Simulation summary

[SCAN] Al2Ge2O7 [C2/c], (001) surface, 13.7 Å film (remark: doubtful: it includes the strain energy of another functional's geometry): surface energy = 1.5 J/m2